Calculated properties

Within r2SCAN, wurtzite boron phosphide (remark: doubtful: it includes the strain energy of another functional's geometry) is found to have an energy relative to the zinc blende structure of 13.73 meV/atom.
Within GFN1-xTB (tight binding), hexagonal indium nitride (P-6m2, No. 187) is found to have an energy relative to the zinc blende structure of 400.0 meV/atom.
Within LDA, GaAs (P63/mmc) (remark: doubtful: it includes the strain energy of another functional's geometry) is found to have an energy relative to the zinc blende structure of 302.4 meV/atom.
Within r2SCAN+rVV10, rock-salt cadmium sulfide (relaxed from the rocksalt structure) (remark: doubtful: it includes the strain energy of another functional's geometry) is found to have an energy relative to the zinc blende structure of 40.03 meV/atom.